Simulation summary

Compound  Space group  Functional  Energy relative to the composition-weighted average of InAl4N2P3 and GaAl4N2P3 in their R3m forms [meV/atom]
InGaAl8N4P6  Cm  DFT-PBEsol  -4.710